Compound, Symmetry, Functional, Result
TaCoRuGa, "F-43m, No. 216", r2SCAN, mean net atomic charge of Ta from Bader analysis 1.26 e; mean net atomic charge of Co from Bader analysis -0.31 e; mean net atomic charge of Ru from Bader analysis -1.16 e; mean net atomic charge of Ga from Bader analysis 0.22 e
Sr8RhPt2, "C2/m, No. 12", r2SCAN, mean net atomic charge of Sr from Bader analysis 0.99 e; mean net atomic charge of Rh from Bader analysis -2.90 e; mean net atomic charge of Pt from Bader analysis -2.51 e
RhSbO4, "Imma, No. 74", r2SCAN, mean net atomic charge of Rh from Bader analysis 1.37 e; mean net atomic charge of Sb from Bader analysis 2.88 e; mean net atomic charge of O from Bader analysis -1.06 e
BaPd2Ge2, "P4/nmm, No. 129", r2SCAN, mean net atomic charge of Ba from Bader analysis 1.28 e; mean net atomic charge of Pd from Bader analysis -0.62 e; mean net atomic charge of Ge from Bader analysis -0.02 e
LiMnNiGe, F-43m, r2SCAN, mean net atomic charge of Li from Bader analysis 0.83 e; mean net atomic charge of Mn from Bader analysis 0.53 e; mean net atomic charge of Ni from Bader analysis -0.68 e; mean net atomic charge of Ge from Bader analysis -0.68 e
Sc2Hf3TaN6, "C2/m, No. 12", r2SCAN, mean net atomic charge of Sc from Bader analysis 1.76 e; mean net atomic charge of Hf from Bader analysis 2.11 e; mean net atomic charge of Ta from Bader analysis 1.90 e; mean net atomic charge of N from Bader analysis -1.96 e
Eu5(PO4)3Cl, P63/m, r2SCAN, mean net atomic charge of Eu from Bader analysis 1.65 e; mean net atomic charge of P from Bader analysis 3.86 e; mean net atomic charge of O from Bader analysis -1.58 e; mean net atomic charge of Cl from Bader analysis -0.82 e
C11H13N3O3, "P-1, No. 2", r2SCAN+rVV10, mean net atomic charge of C from Bader analysis 0.25 e; mean net atomic charge of H from Bader analysis 0.20 e; mean net atomic charge of O from Bader analysis -1.25 e; mean net atomic charge of N from Bader analysis -0.53 e
Bi2Te2O7, "C2/m, No. 12", r2SCAN, mean net atomic charge of Bi from Bader analysis 1.96 e; mean net atomic charge of Te from Bader analysis 2.40 e; mean net atomic charge of O from Bader analysis -1.25 e
Pd3InSb8, "R-3, No. 148", r2SCAN+rVV10, mean net atomic charge of Pd from Bader analysis -0.53 e; mean net atomic charge of In from Bader analysis 0.37 e; mean net atomic charge of Sb from Bader analysis 0.15 e
NaLiHgSe2, "C2/m, No. 12", r2SCAN+rVV10, mean net atomic charge of Na from Bader analysis 0.85 e; mean net atomic charge of Li from Bader analysis 0.88 e; mean net atomic charge of Hg from Bader analysis 0.36 e; mean net atomic charge of Se from Bader analysis -1.05 e
DyMg, "Pm-3m, No. 221", r2SCAN, mean net atomic charge of Dy from Bader analysis 0.68 e; mean net atomic charge of Mg from Bader analysis -0.68 e
LaIr2Sn2, P21/m, r2SCAN, mean net atomic charge of La from Bader analysis 1.64 e; mean net atomic charge of Ir from Bader analysis -1.29 e; mean net atomic charge of Sn from Bader analysis 0.47 e
CsMnBi, "P4/nmm, No. 129", r2SCAN+rVV10, mean net atomic charge of Cs from Bader analysis 0.66 e; mean net atomic charge of Mn from Bader analysis 0.65 e; mean net atomic charge of Bi from Bader analysis -1.31 e
Mg6PdIn3, P21/m, r2SCAN, mean net atomic charge of Mg from Bader analysis 1.39 e; mean net atomic charge of Pd from Bader analysis -3.69 e; mean net atomic charge of In from Bader analysis -1.56 e
UI4Br, "P-1, No. 2", r2SCAN+rVV10, mean net atomic charge of U from Bader analysis 2.02 e; mean net atomic charge of I from Bader analysis -0.39 e; mean net atomic charge of Br from Bader analysis -0.47 e
NaHI2, "Pnma, No. 62", r2SCAN+rVV10, mean net atomic charge of Na from Bader analysis 0.86 e; mean net atomic charge of H from Bader analysis 0.12 e; mean net atomic charge of I from Bader analysis -0.49 e
TaMn3Pt12, "P4/mmm, No. 123", r2SCAN, mean net atomic charge of Ta from Bader analysis 1.88 e; mean net atomic charge of Mn from Bader analysis 1.12 e; mean net atomic charge of Pt from Bader analysis -0.44 e
La5Zn2Al, "I4/mcm, No. 140", r2SCAN, mean net atomic charge of La from Bader analysis 0.86 e; mean net atomic charge of Zn from Bader analysis -1.34 e; mean net atomic charge of Al from Bader analysis -1.62 e
Na2CdThS4, "P2/m, No. 10", r2SCAN, mean net atomic charge of Na from Bader analysis 0.87 e; mean net atomic charge of Cd from Bader analysis 1.00 e; mean net atomic charge of Th from Bader analysis 2.37 e; mean net atomic charge of S from Bader analysis -1.28 e
C12H8AgF3N2O4S, P-1, r2SCAN+rVV10, mean net atomic charge of F from Bader analysis -0.68 e
CsNbCl6, C2/c, r2SCAN+rVV10, mean net atomic charge of Cs from Bader analysis 0.89 e; mean net atomic charge of Nb from Bader analysis 2.47 e; mean net atomic charge of Cl from Bader analysis -0.56 e
La3Cu2In7, "Cmmm, No. 65", r2SCAN, mean net atomic charge of La from Bader analysis 1.40 e; mean net atomic charge of Cu from Bader analysis -0.58 e; mean net atomic charge of In from Bader analysis -0.43 e
Ba4Mn3PuO12, C2/m, r2SCAN+U, mean net atomic charge of Ba from Bader analysis 1.61 e; mean net atomic charge of Mn from Bader analysis 1.95 e; mean net atomic charge of Pu from Bader analysis 2.42 e; mean net atomic charge of O from Bader analysis -1.23 e